Relaxed structures from a DFT study of these cases:
- N on Si's site with added H near the interface of Si4O5N2 on Si(001)
- N on Si's site near the interface of Si4O5N2 on Si(001)

They can include metastable forms and reference structures, such as a clean host or a free molecule. Learned potentials proposed many of the starting structures, and made any amorphous part.

A periodic cell (H6N23O54Si153, charge -1), relaxed in HSE06:
236
Lattice="11.5491 0 0 0 11.5491 0 -0.5436 -0.5228 28.8671" pbc="T T T"
O 10.909 7.281 0.111
O 3.303 11.332 0.345
O 0.398 11.369 0.334
Si 10.304 11.424 0.527
Si 9.304 3.835 0.552
O 5.156 6.05 0.618
Si 4.944 11.261 0.632
Si 2.198 3.59 0.669
Si 4.582 7.559 0.679
Si 5.173 3.309 0.823
Si 9.479 7.454 0.968
Si 2.285 7.607 1.055
Si 1.851 11.372 1.147
Si 9.575 1.802 1.832
O 5.565 8.098 1.858
Si 9.568 9.578 1.974
Si 5.484 1.48 2.136
Si 5.475 5.252 2.053
Si 1.816 5.543 2.061
Si 9.397 5.526 2.207
Si 1.858 1.852 2.253
Si 5.543 9.686 2.307
Si 1.832 9.448 2.414
Si 7.588 1.741 3.277
Si 11.369 1.88 3.43
Si 7.412 5.615 3.418
Si 11.411 5.575 3.438
Si 7.629 9.67 3.409
Si 3.671 5.578 3.541
Si 11.348 9.472 3.539
Si 3.716 1.744 3.658
Si 3.708 9.592 3.773
Si 7.514 7.622 4.716
Si 11.375 -0.078 4.806
Si 7.592 -0.042 4.843
Si 7.514 3.671 4.753
Si 11.369 7.512 4.828
Si 11.394 3.725 4.879
Si 3.718 7.535 4.903
Si 3.727 3.704 4.953
Si 3.664 -0.074 5.092
Si 9.489 -0.078 6.218
Si 9.431 3.727 6.183
Si 1.749 7.553 6.206
Si 5.663 7.577 6.212
Si 9.422 7.552 6.15
Si 1.68 -0.087 6.282
Si 5.679 -0.087 6.277
Si 1.762 3.708 6.262
Si 5.677 3.7 6.259
Si 9.465 9.496 7.524
Si 1.738 1.81 7.646
Si 9.472 1.826 7.596
Si 1.762 5.655 7.606
Si 5.675 5.659 7.597
Si 9.439 5.657 7.562
Si 1.722 9.494 7.554
Si 5.644 9.499 7.589
Si 5.663 1.81 7.665
Si 3.661 9.52 8.892
Si 7.576 9.498 8.942
Si 11.372 9.506 8.925
Si 3.689 1.818 8.97
Si 7.593 1.79 9.018
Si 11.374 1.816 8.991
Si 3.712 5.673 8.951
Si 7.57 5.666 8.99
Si 11.37 5.668 8.954
Si -0.154 -0.136 10.324
Si 3.699 -0.132 10.285
Si -0.177 3.739 10.326
Si 3.656 3.748 10.334
Si 7.558 3.737 10.34
Si -0.151 7.618 10.312
Si 3.671 7.631 10.296
Si 7.592 7.608 10.343
Si 7.605 -0.168 10.364
Si 5.62 -0.155 11.647
Si 5.615 7.682 11.624
Si 1.794 -0.092 11.662
Si 5.604 3.72 11.652
Si 9.475 3.708 11.703
Si 1.715 3.772 11.726
Si 1.755 7.622 11.711
Si 9.527 7.628 11.726
Si 9.534 -0.201 11.769
Si 5.508 5.726 12.872
Si 5.578 1.758 12.987
Si 9.549 5.667 12.995
Si 1.745 1.812 13.055
Si 9.451 1.767 13.053
Si 1.651 5.706 13.118
Si 5.717 9.545 13.109
Si 1.889 9.573 13.059
Si 9.651 9.457 13.252
Si 7.494 5.783 14.044
Si 3.653 5.671 14.324
Si 7.479 1.72 14.36
Si -0.195 1.784 14.415
Si 3.695 1.841 14.39
Si 3.797 9.485 14.47
Si 7.645 9.606 14.543
Si -0.262 5.555 14.626
Si 0.141 9.484 14.618
Si 7.306 3.85 15.264
Si 7.555 7.522 15.612
Si 3.741 -0.075 15.749
Si 3.536 3.785 15.732
Si -0.144 -0.094 15.804
Si 3.482 7.511 15.787
Si -0.218 3.558 15.923
N 11.136 6.813 15.888
Si 7.632 -0.01 16.047
Si 1.004 7.825 16.256
Si 9.052 3.765 16.714
Si 5.561 4.433 16.742
Si 9.588 6.922 16.705
Si 5.657 6.802 16.923
Si 1.79 0.279 16.997
H 1.884 1.766 17.029
Si 1.723 4.478 17.128
Si 5.555 -0.017 17.258
Si 9.69 -0.041 17.449
N 9.174 5.343 17.381
O 8.239 2.682 17.734
O 1.04 8.279 17.847
O 5.302 10.118 18.108
O 6.001 3.941 18.289
N 9.78 7.545 18.335
N 5.605 1.329 18.42
O 9.515 10.164 18.351
O 2.061 3.578 18.514
O 6.182 6.943 18.485
O 10.193 1.076 18.57
Si 6.845 2.586 18.572
Si 9.601 5.928 18.895
Si 1.807 -0.016 19.312
O 3.257 8.689 19.27
Si 9.388 8.879 19.319
O 10.978 5.273 19.429
Si 1.626 8.459 19.354
Si 4.337 9.908 19.415
N 3.519 -0.12 19.594
Si 4.503 1.29 19.784
Si 7.078 7.06 19.828
N 7.784 8.649 19.905
N 1.008 1.482 19.966
Si 1.915 3.026 20.005
N 1.112 10.036 19.954
Si 10.839 1.298 20.054
O 7.342 2.324 20.086
N 8.408 5.919 20.093
O 1.206 7.114 20.268
N 3.455 2.488 20.594
O 7.482 -0.327 20.737
Si 0.383 5.7 20.662
O 10.354 9.007 20.677
O 5.343 9.599 20.654
O 10.563 -0.018 20.948
O 10.124 2.478 20.911
O 1.319 4.342 20.89
H 6.113 6.889 20.917
Si 6.947 9.708 20.946
Si -0.13 10.178 21.124
Si 7.007 1.165 21.19
N 5.335 1.114 21.335
Si 8.988 5.654 21.682
N 10.738 5.918 21.952
H 2.89 0.469 22.098
Si 3.854 1.572 22.067
O 8.625 4.162 22.195
Si 9.213 2.663 22.252
O 7.961 1.634 22.411
O 8.066 6.683 22.535
O 7.231 9.239 22.491
O 0.554 10.316 22.614
Si 7.182 7.816 23.259
O 5.601 7.419 23.355
O 3.931 2.023 23.637
O 10.092 2.45 23.585
H 1.34 4.888 23.629
Si 10.942 6.194 23.648
O 10.767 7.775 24.023
Si 0.992 10.867 24.102
H 7.045 4.412 24.299
N 0.831 5.485 24.266
O 3.21 8.085 24.337
O 2.481 -0.064 24.368
O 9.635 5.569 24.405
O 0.006 0.521 24.529
Si 4.691 7.515 24.685
Si 3.562 1.032 24.907
Si 10.476 1.646 24.923
N 7.798 7.775 24.867
N 7.098 4.971 25.138
N 0.867 9.478 25.098
Si 8.368 6.116 25.259
Si 10.892 8.753 25.313
O 4.888 0.253 25.42
O 4.595 6.034 25.375
Si 2.176 8.491 25.54
O 9.77 9.902 25.459
O 9.221 0.909 25.635
N 5.356 8.629 25.817
Si 1.325 5.54 25.921
O 11.056 2.724 25.972
Si 7.039 8.843 26.005
N 7.259 10.565 26.03
O 3.037 1.952 26.131
Si 5.734 5.152 26.154
O 1.802 7.059 26.206
Si 8.893 11.009 26.27
O 2.455 4.46 26.351
Si 5.908 -0.079 26.652
O 10.896 7.891 26.673
O 2.936 9.358 26.661
N 5.09 3.687 26.787
N 8.859 6.177 26.887
Si 3.393 3.3 26.996
N -0.021 5.233 26.956
Si 4.436 9.104 27.176
O 6.45 1.306 27.299
Si -0.406 3.595 27.323
O 6.299 6.029 27.409
Si 10.449 6.499 27.376
O 7.447 8.383 27.515
Si 6.055 2.76 27.93
Si 7.632 6.804 27.91
N 5.079 10.543 27.883
O 9.217 10.998 27.863
O 0.689 2.866 28.247
O 9.84 3.568 28.245
O 4.375 7.905 28.24
O 7.405 3.427 28.511
H 1.212 7.303 28.566
N 3.175 3.02 28.717

A periodic cell (H6N23O54Si153, net moment 1 μB), relaxed in HSE06:
236
Lattice="11.5491 0 0 0 11.5491 0 -0.5436 -0.5228 28.8671" pbc="T T T"
O 10.908 7.287 0.12
O 3.303 11.337 0.344
O 0.397 11.372 0.332
Si 10.304 11.428 0.523
Si 9.302 3.84 0.555
O 5.157 6.053 0.616
Si 4.944 11.265 0.629
Si 2.197 3.589 0.665
Si 4.581 7.562 0.678
Si 5.175 3.312 0.822
Si 9.477 7.458 0.972
Si 2.283 7.61 1.051
Si 1.85 11.374 1.143
Si 9.572 1.805 1.829
O 5.56 8.099 1.862
Si 9.566 9.583 1.971
Si 5.484 1.483 2.134
Si 5.474 5.255 2.051
Si 1.813 5.545 2.054
Si 9.394 5.529 2.21
Si 1.855 1.854 2.25
Si 5.541 9.689 2.304
Si 1.831 9.451 2.41
Si 7.587 1.743 3.273
Si 11.367 1.882 3.426
Si 7.408 5.62 3.417
Si 11.41 5.578 3.434
Si 7.627 9.674 3.405
Si 3.667 5.582 3.534
Si 11.347 9.476 3.534
Si 3.714 1.747 3.653
Si 3.706 9.597 3.769
Si 7.511 3.674 4.748
Si 7.512 7.627 4.711
Si 11.373 -0.075 4.802
Si 7.59 -0.039 4.839
Si 11.368 7.515 4.822
Si 3.724 3.707 4.945
Si 11.393 3.727 4.873
Si 3.716 7.538 4.896
Si 3.662 -0.07 5.088
Si 9.421 7.555 6.143
Si 9.487 -0.075 6.213
Si 5.672 3.702 6.25
Si 9.43 3.729 6.175
Si 1.748 7.556 6.199
Si 5.662 7.58 6.203
Si 1.678 -0.084 6.277
Si 5.677 -0.084 6.271
Si 1.761 3.71 6.255
Si 1.722 9.496 7.547
Si 9.462 9.499 7.516
Si 1.737 1.813 7.639
Si 9.47 1.83 7.589
Si 1.761 5.657 7.596
Si 5.672 5.661 7.586
Si 9.438 5.659 7.552
Si 5.643 9.501 7.58
Si 5.66 1.814 7.657
Si 3.71 5.677 8.94
Si 11.369 5.672 8.943
Si 3.661 9.52 8.883
Si 7.573 9.498 8.933
Si 11.371 9.509 8.915
Si 3.688 1.818 8.961
Si 7.589 1.796 9.01
Si 11.372 1.82 8.981
Si 7.568 5.665 8.976
Si 7.6 -0.164 10.349
Si -0.156 -0.132 10.312
Si 3.7 -0.132 10.275
Si -0.179 3.744 10.315
Si 7.561 3.743 10.334
Si 3.662 3.752 10.321
Si -0.156 7.621 10.3
Si 3.667 7.632 10.288
Si 7.585 7.601 10.328
Si 5.621 -0.161 11.637
Si 1.794 -0.098 11.648
Si 5.606 3.724 11.646
Si 5.611 7.675 11.614
Si 9.527 -0.203 11.748
Si 9.479 3.714 11.698
Si 1.719 3.78 11.706
Si 1.748 7.633 11.701
Si 9.517 7.624 11.705
Si 5.508 5.725 12.874
Si 1.756 1.82 13.025
Si 5.596 1.757 12.972
Si 9.441 1.761 13.033
Si 9.547 5.674 12.993
Si 1.649 5.713 13.098
Si 5.724 9.536 13.094
Si 1.883 9.578 13.063
Si 9.63 9.452 13.221
Si 7.496 5.798 14.043
Si 3.637 5.733 14.32
Si 7.484 1.717 14.364
Si -0.185 1.76 14.368
Si 3.705 1.847 14.359
Si 3.807 9.519 14.453
Si 7.646 9.607 14.535
Si -0.246 5.594 14.616
Si 0.105 9.516 14.594
Si 7.302 3.858 15.249
Si 7.592 7.529 15.615
Si 3.753 -0.049 15.75
Si 3.636 3.809 15.68
Si -0.158 -0.085 15.805
Si 11.213 3.556 15.829
Si 3.512 7.569 15.792
N 11.2 6.791 15.932
Si 7.629 -0.015 16.047
Si 0.995 7.925 16.267
Si 9.003 3.776 16.738
Si 9.625 6.919 16.721
Si 5.606 4.465 16.77
H 1.828 1.794 16.949
Si 5.691 6.836 16.93
Si 1.796 -0.231 16.979
Si 1.73 3.32 16.969
Si 5.559 -0.019 17.266
N 9.197 5.34 17.396
Si 9.678 -0.044 17.451
O 8.225 2.681 17.744
O 1.041 8.165 17.901
O 5.304 10.114 18.106
O 6.006 3.948 18.308
N 9.788 7.546 18.345
N 5.598 1.333 18.421
O 9.527 10.16 18.351
O 1.982 3.701 18.543
O 6.199 6.949 18.492
O 10.179 1.084 18.556
Si 6.836 2.582 18.592
Si 9.618 5.931 18.917
Si 1.814 -0.045 19.303
O 3.268 8.673 19.283
Si 9.394 8.881 19.331
O 11.005 5.286 19.431
Si 1.64 8.436 19.391
Si 4.342 9.898 19.419
N 3.522 -0.127 19.584
Si 4.502 1.282 19.79
Si 7.091 7.061 19.844
N 1.011 1.48 19.898
N 7.79 8.652 19.911
Si 10.836 1.297 20.038
Si 1.902 3.027 20.026
N 1.122 10.019 19.974
O 7.339 2.321 20.098
N 8.419 5.918 20.102
O 1.234 7.097 20.317
N 3.449 2.49 20.576
O 7.478 -0.325 20.739
Si 0.388 5.693 20.692
O 10.358 9.007 20.686
O 5.349 9.6 20.655
O 10.578 -0.02 20.928
O 10.133 2.475 20.902
O 1.311 4.32 20.92
H 6.115 6.885 20.921
Si 6.952 9.708 20.958
Si -0.125 10.174 21.141
Si 7.006 1.163 21.205
N 5.329 1.119 21.337
Si 8.989 5.651 21.701
N 10.738 5.912 21.965
H 2.871 0.489 22.085
Si 3.848 1.58 22.071
O 8.627 4.153 22.192
Si 9.224 2.658 22.253
O 7.97 1.629 22.415
O 8.061 6.684 22.533
O 7.237 9.239 22.497
O 0.548 10.331 22.625
Si 7.182 7.816 23.27
O 5.601 7.424 23.356
O 3.928 2.03 23.635
O 10.112 2.443 23.576
H 1.304 4.838 23.658
Si 10.944 6.194 23.664
O 10.772 7.775 24.031
Si 0.995 10.874 24.118
H 7.044 4.408 24.309
N 0.833 5.485 24.274
O 3.21 8.09 24.338
O 2.489 -0.061 24.361
O 9.628 5.569 24.402
O 0.018 0.531 24.55
Si 4.69 7.517 24.689
Si 3.564 1.035 24.911
Si 10.478 1.652 24.93
N 7.801 7.775 24.873
N 7.096 4.973 25.143
N 0.869 9.482 25.103
Si 8.367 6.115 25.269
Si 10.894 8.758 25.321
O 4.893 0.261 25.417
O 4.594 6.037 25.376
Si 2.18 8.496 25.543
O 9.772 9.907 25.456
O 9.218 0.914 25.628
N 5.358 8.631 25.819
Si 1.328 5.545 25.93
O 11.042 2.742 25.971
Si 7.04 8.846 26.011
N 7.26 10.568 26.029
O 3.035 1.957 26.13
Si 5.732 5.156 26.159
O 1.802 7.065 26.208
Si 8.893 11.013 26.267
O 2.456 4.463 26.355
Si 5.911 -0.074 26.652
O 10.894 7.897 26.681
O 2.939 9.364 26.662
N 5.09 3.689 26.789
N 8.861 6.179 26.893
Si 3.394 3.303 26.998
N -0.018 5.241 26.966
Si 4.438 9.108 27.178
O 6.453 1.31 27.298
Si -0.406 3.603 27.329
O 6.298 6.035 27.411
Si 10.45 6.505 27.385
O 7.449 8.387 27.519
Si 6.058 2.764 27.929
Si 7.631 6.807 27.915
N 5.081 10.548 27.882
O 9.218 11.006 27.86
O 0.693 2.863 28.24
O 4.377 7.911 28.243
O 9.848 3.577 28.261
O 7.408 3.433 28.508
H 1.21 7.312 28.563
N 3.177 3.021 28.718

A periodic cell (H6N22O54Si154), relaxed in r2SCAN:
236
Lattice="11.5491 0 0 0 11.5491 0 -0.5436 -0.5228 28.8671" pbc="T T T"
O 10.899 7.307 0.157
O 3.294 11.335 0.306
O 0.385 11.36 0.283
Si 10.29 11.429 0.479
Si 2.185 3.565 0.628
Si 9.286 3.855 0.565
O 5.134 6.037 0.576
Si 4.558 7.548 0.639
Si 4.936 11.261 0.609
Si 5.191 3.294 0.811
Si 9.453 7.461 0.994
Si 2.258 7.608 0.996
Si 1.835 11.363 1.103
Si 9.547 1.799 1.796
O 5.535 8.083 1.831
Si 9.537 9.596 1.946
Si 5.456 5.249 2.021
Si 1.774 5.54 1.99
Si 5.474 1.467 2.119
Si 1.823 1.84 2.212
Si 9.357 5.531 2.219
Si 5.519 9.676 2.275
Si 1.806 9.44 2.368
Si 7.57 1.735 3.248
Si 11.34 1.873 3.393
Si 7.37 5.624 3.403
Si 11.39 5.576 3.403
Si 7.601 9.671 3.377
Si 3.627 5.577 3.48
Si 11.323 9.475 3.5
Si 3.682 1.74 3.611
Si 3.675 9.586 3.73
Si 7.48 3.668 4.714
Si 7.481 7.628 4.69
Si 11.347 -0.081 4.772
Si 7.566 -0.046 4.807
Si 11.365 3.722 4.834
Si 11.341 7.514 4.792
Si 3.678 3.705 4.888
Si 3.681 7.527 4.855
Si 3.628 -0.079 5.042
Si 9.402 3.724 6.135
Si 9.393 7.548 6.117
Si 1.652 -0.089 6.243
Si 5.644 -0.094 6.215
Si 9.459 -0.081 6.183
Si 1.729 3.705 6.214
Si 5.621 3.698 6.187
Si 1.719 7.553 6.169
Si 5.623 7.573 6.167
Si 5.63 5.642 7.533
Si 9.405 5.645 7.522
Si 1.693 9.495 7.517
Si 5.601 9.5 7.531
Si 9.429 9.495 7.488
Si 1.707 1.812 7.598
Si 5.608 1.81 7.577
Si 9.439 1.83 7.552
Si 1.728 5.646 7.559
Si 3.663 1.794 8.907
Si 7.521 1.824 8.924
Si 11.347 1.818 8.943
Si 7.517 5.638 8.928
Si 3.68 5.656 8.898
Si 11.339 5.654 8.909
Si 3.634 9.519 8.851
Si 7.524 9.5 8.886
Si 11.34 9.508 8.883
Si 7.507 -0.115 10.246
Si 3.642 7.619 10.233
Si -0.193 -0.13 10.28
Si 3.647 -0.135 10.251
Si -0.19 3.729 10.293
Si 3.671 3.713 10.262
Si 7.514 3.726 10.309
Si -0.192 7.61 10.252
Si 7.513 7.581 10.253
Si 1.75 -0.135 11.649
Si 5.574 -0.125 11.599
Si 9.413 -0.106 11.615
Si 1.755 3.702 11.638
Si 1.729 7.597 11.635
Si 9.44 7.612 11.602
Si 5.567 7.658 11.584
Si 5.571 3.723 11.655
Si 9.447 3.699 11.656
Si 5.491 5.733 12.896
Si 9.514 5.672 12.909
Si 1.74 1.783 13.034
Si 5.56 1.755 12.998
Si 9.428 1.769 13.038
Si 1.74 5.638 12.966
Si 1.781 9.508 13.045
Si 9.37 9.539 12.97
Si 5.638 9.556 13.019
Si 7.504 5.814 14.044
Si -0.257 9.514 14.261
Si -0.19 1.725 14.411
Si 7.468 1.75 14.376
Si 3.669 1.804 14.412
Si -0.156 5.551 14.353
Si 3.62 5.741 14.376
Si 3.766 9.52 14.417
Si 7.533 9.643 14.479
Si 7.313 3.893 15.279
Si -0.141 7.575 15.536
Si 7.515 7.579 15.595
Si 3.635 3.793 15.714
Si -0.195 -0.23 15.775
Si 3.686 -0.114 15.808
Si 11.242 3.618 15.8
Si 3.733 7.621 15.86
Si 7.593 -0.008 16.034
Si 9.047 3.889 16.743
Si 5.608 4.471 16.804
Si 9.485 7.141 16.785
Si 1.679 8.318 16.848
H 1.781 1.787 16.988
Si 1.728 3.282 16.994
Si 5.755 6.839 16.951
Si 1.733 10.778 16.985
Si 5.549 -0.054 17.296
Si 9.661 -0.053 17.444
N 9.312 5.462 17.388
O 8.285 2.791 17.773
O 5.356 10.09 18.198
O 6.018 3.956 18.344
N 5.634 1.337 18.417
N 9.784 7.644 18.431
O 1.344 7.758 18.358
O 9.475 10.228 18.449
O 10.204 1.117 18.493
O 6.28 6.976 18.504
Si 6.883 2.6 18.596
O 1.959 3.7 18.569
Si 9.72 6.011 18.941
Si 1.831 -0.154 19.321
Si 9.383 8.942 19.432
O 11.133 5.428 19.467
Si 4.426 9.916 19.547
N 3.548 -0.13 19.579
O 3.419 8.638 19.596
Si 4.527 1.291 19.784
N 1.044 1.416 19.847
Si 1.816 8.322 19.796
Si 7.14 7.051 19.88
Si 10.86 1.293 19.983
Si 1.909 2.98 20.031
N 7.792 8.657 20.006
O 7.396 2.307 20.094
N 8.488 5.914 20.108
N 1.207 9.942 20.158
N 3.466 2.479 20.579
O 7.564 -0.317 20.789
Si 0.443 5.649 20.829
O 1.378 7.04 20.768
O 10.348 9.025 20.786
O 5.41 9.703 20.811
O 10.594 -0.023 20.87
O 10.169 2.48 20.862
H 6.146 6.819 20.929
O 1.296 4.22 20.982
Si 7.014 9.734 21.064
Si 7.051 1.168 21.218
Si -0.123 10.188 21.215
N 5.369 1.131 21.331
Si 9.009 5.626 21.718
N 10.74 5.841 22.032
H 2.921 0.462 22.089
Si 3.88 1.571 22.071
Si 9.271 2.651 22.231
O 8.628 4.129 22.198
O 8.014 1.63 22.431
O 8.089 6.671 22.551
O 7.319 9.258 22.596
O 0.463 10.415 22.718
Si 7.225 7.802 23.308
O 5.634 7.426 23.357
O 10.197 2.426 23.529
O 3.942 2.033 23.634
H 1.24 4.712 23.747
Si 10.951 6.154 23.715
O 10.796 7.742 24.062
Si 0.987 10.909 24.196
H 7.069 4.375 24.332
N 0.854 5.46 24.308
O 3.217 8.097 24.327
O 2.505 -0.068 24.373
O 9.639 5.529 24.459
O 0.067 0.583 24.7
Si 4.698 7.516 24.676
Si 3.574 1.04 24.912
Si 10.47 1.687 24.939
N 7.829 7.745 24.912
N 0.867 9.488 25.133
N 7.1 4.952 25.161
Si 8.377 6.083 25.314
Si 10.893 8.757 25.332
O 4.908 0.273 25.414
O 4.59 6.032 25.362
O 9.78 9.924 25.409
Si 2.19 8.509 25.537
O 9.182 0.932 25.57
N 5.371 8.623 25.808
O 10.937 2.828 25.971
Si 1.342 5.558 25.962
Si 7.053 8.834 26.021
N 7.264 10.557 26.009
O 3.023 1.959 26.123
Si 5.723 5.15 26.155
O 1.804 7.086 26.211
Si 8.89 11.026 26.219
O 2.471 4.479 26.386
Si 5.927 -0.076 26.645
O 2.955 9.39 26.644
O 10.861 7.924 26.712
N 5.09 3.677 26.78
N 8.859 6.155 26.941
Si 3.396 3.294 27.002
N 0 5.272 27.01
Si 4.449 9.109 27.16
O 6.484 1.304 27.291
Si -0.409 3.636 27.346
O 6.282 6.041 27.405
Si 10.447 6.521 27.421
O 7.447 8.388 27.539
O 9.221 11.029 27.811
Si 6.076 2.761 27.913
Si 7.614 6.802 27.939
N 5.095 10.546 27.871
O 0.724 2.833 28.163
O 4.371 7.897 28.208
O 7.436 3.453 28.448
O 9.904 3.626 28.355
H 1.193 7.346 28.513
N 3.185 2.994 28.717

A periodic cell (H7N23O54Si153, charge -2), relaxed in r2SCAN:
237
Lattice="11.5491 0 0 0 11.5491 0 -0.5436 -0.5228 28.8671" pbc="T T T"
O 10.916 7.288 0.119
O 0.411 11.35 0.301
O 3.316 11.321 0.327
Si 9.308 3.837 0.549
Si 10.315 11.411 0.506
O 5.162 6.028 0.592
Si 4.96 11.257 0.626
Si 2.195 3.568 0.654
Si 4.59 7.541 0.651
Si 5.184 3.288 0.818
Si 9.484 7.447 0.981
Si 2.293 7.588 1.024
Si 1.86 11.352 1.129
Si 9.583 1.789 1.811
O 5.589 8.08 1.82
Si 5.488 5.234 2.036
Si 1.819 5.526 2.037
Si 9.579 9.569 1.967
Si 5.501 1.464 2.13
Si 1.86 1.831 2.236
Si 9.407 5.513 2.211
Si 5.563 9.666 2.287
Si 1.844 9.424 2.389
Si 7.605 1.718 3.27
Si 11.377 1.855 3.418
Si 7.419 5.592 3.415
Si 11.426 5.555 3.432
Si 7.643 9.646 3.402
Si 3.68 5.553 3.521
Si 11.366 9.447 3.524
Si 3.721 1.72 3.641
Si 3.722 9.561 3.747
Si 7.531 7.597 4.715
Si 7.614 -0.07 4.833
Si 7.53 3.644 4.751
Si 11.388 7.49 4.823
Si 11.396 11.442 4.794
Si 3.739 3.677 4.938
Si 11.414 3.699 4.868
Si 3.734 7.508 4.889
Si 3.679 11.442 5.067
Si 9.444 7.524 6.15
Si 9.516 -0.11 6.208
Si 9.457 3.697 6.178
Si 1.77 7.524 6.202
Si 5.677 7.543 6.205
Si 1.781 3.674 6.256
Si 5.685 3.658 6.25
Si 1.704 11.427 6.271
Si 5.694 11.421 6.251
Si 9.491 9.47 7.525
Si 1.769 1.771 7.638
Si 5.679 1.753 7.645
Si 9.514 1.79 7.587
Si 1.786 5.62 7.601
Si 5.692 5.618 7.586
Si 9.465 5.624 7.561
Si 1.748 9.464 7.554
Si 5.66 9.469 7.578
Si 3.736 5.626 8.949
Si -0.147 9.47 8.931
Si 3.686 9.48 8.898
Si 7.591 9.472 8.93
Si 3.717 1.747 8.967
Si 7.619 1.748 8.979
Si -0.133 1.77 8.996
Si -0.151 5.628 8.956
Si 7.588 5.625 8.977
Si -0.111 -0.181 10.349
Si 7.63 -0.187 10.349
Si -0.124 3.693 10.329
Si 3.712 3.679 10.311
Si 7.591 3.679 10.308
Si -0.119 7.579 10.316
Si 3.7 7.587 10.295
Si 7.601 7.575 10.317
Si 3.706 11.36 10.321
Si 5.655 -0.158 11.643
Si 5.655 3.698 11.64
Si 5.643 7.656 11.625
Si 1.812 -0.208 11.749
Si 1.796 3.696 11.709
Si 9.502 3.651 11.67
Si 1.793 7.548 11.718
Si 9.528 7.579 11.691
Si 9.555 11.299 11.764
Si 9.597 5.61 12.935
Si 5.565 5.698 12.876
Si 9.472 1.718 13.047
Si 5.601 1.755 13.002
Si 1.766 1.752 13.075
Si 1.747 5.611 13.085
Si 5.735 9.546 13.087
Si 1.873 9.43 13.176
Si 9.652 9.391 13.236
Si 7.573 5.773 14.035
Si -0.186 1.649 14.437
Si 7.506 1.704 14.376
Si 3.71 1.853 14.423
Si 3.738 5.768 14.355
Si -0.178 5.628 14.483
Si 3.868 9.456 14.498
Si 7.659 9.59 14.527
Si 0.057 9.165 14.705
Si 7.311 3.844 15.257
Si 7.713 7.521 15.606
Si 3.613 3.849 15.73
Si 3.758 -0.084 15.758
Si 11.215 3.567 15.76
Si -0.167 11.251 15.813
Si 3.847 7.566 15.881
Si 7.638 -0.036 16.057
Si 0.396 7.338 16.451
Si 9.034 3.833 16.721
Si 5.624 4.479 16.77
Si 9.683 7.061 16.823
H 1.773 1.717 16.942
Si 5.857 6.833 16.86
Si 1.761 0.221 16.963
Si 1.588 4.257 16.95
N 1.356 5.967 17.08
Si 5.56 -0.024 17.275
N 9.205 5.403 17.386
Si 9.676 -0.1 17.483
H 2.194 6.389 17.482
O 8.274 2.743 17.782
O 0.949 8.372 17.773
O 5.292 10.133 18.166
O 6.024 3.969 18.327
N 5.61 1.349 18.421
O 1.951 3.68 18.464
O 6.208 6.988 18.48
N 9.671 7.549 18.538
O 9.419 10.172 18.469
O 10.177 1.063 18.566
Si 6.862 2.606 18.59
Si 9.51 5.908 18.952
Si 1.762 0.018 19.288
Si 1.518 8.507 19.278
O 3.166 8.733 19.279
Si 4.272 9.924 19.434
O 10.884 5.219 19.47
Si 9.306 8.899 19.466
N 3.476 -0.083 19.596
Si 4.477 1.322 19.761
N 0.973 1.54 19.929
Si 7.018 7.043 19.87
N 1.026 10.09 19.934
Si 10.804 1.344 20.047
Si 1.87 3.082 19.96
N 7.707 8.636 20.044
O 7.342 2.318 20.109
N 8.304 5.844 20.138
O 1.11 7.148 20.221
N 3.424 2.551 20.537
Si 0.327 5.724 20.64
O 5.244 9.617 20.714
O 7.411 -0.33 20.788
O 10.28 9.076 20.813
O 10.072 2.534 20.887
O 1.301 4.386 20.873
H 6.015 6.843 20.921
O 10.545 0.063 21.004
Si 6.846 9.716 21.024
Si 6.965 1.177 21.216
Si -0.166 10.238 21.152
N 5.285 1.163 21.336
Si 8.942 5.641 21.708
Si 3.799 1.646 22.038
N 10.699 5.918 21.96
H 2.786 0.588 22.076
Si 9.185 2.668 22.254
O 8.584 4.165 22.276
O 7.932 1.636 22.437
O 8.059 6.711 22.557
O 7.135 9.278 22.584
O 0.559 10.36 22.627
Si 7.161 7.822 23.291
O 5.591 7.369 23.378
O 3.904 2.065 23.625
O 10.111 2.431 23.556
H 1.343 4.908 23.619
Si 10.931 6.199 23.644
O 10.763 7.785 24.014
Si 1.003 10.885 24.114
H 7.038 4.423 24.303
N 0.829 5.495 24.262
O 3.201 8.09 24.338
O 2.507 -0.07 24.363
O 9.64 5.575 24.435
O 0.036 0.543 24.578
Si 4.676 7.508 24.697
Si 3.567 1.052 24.889
Si 10.478 1.661 24.916
N 7.798 7.776 24.892
N 7.089 4.976 25.148
N 0.864 9.49 25.103
Si 8.365 6.117 25.279
Si 10.887 8.766 25.302
O 4.907 0.291 25.402
O 4.567 6.035 25.407
O 9.77 9.923 25.424
Si 2.17 8.504 25.541
O 9.215 0.929 25.626
N 5.352 8.636 25.81
Si 1.325 5.551 25.918
O 11.038 2.764 25.95
Si 7.036 8.848 26.017
N 7.26 10.569 26.021
O 3.024 1.952 26.125
Si 5.724 5.155 26.166
O 1.798 7.072 26.211
Si 8.892 11.02 26.249
O 2.452 4.465 26.355
Si 5.917 -0.065 26.64
O 10.874 7.908 26.671
O 2.932 9.378 26.659
N 5.087 3.681 26.785
N 8.851 6.176 26.908
Si 3.389 3.296 26.994
N -0.018 5.25 26.96
Si 4.433 9.114 27.167
O 6.48 1.31 27.293
Si -0.402 3.61 27.316
O 6.288 6.036 27.419
Si 10.445 6.511 27.381
O 7.435 8.392 27.534
O 9.227 10.993 27.841
Si 6.065 2.761 27.926
Si 7.623 6.808 27.932
N 5.085 10.553 27.867
O 0.702 2.853 28.212
O 4.373 7.898 28.214
O 9.854 3.577 28.252
O 7.414 3.45 28.494
H 1.222 7.294 28.536
N 3.18 3 28.713
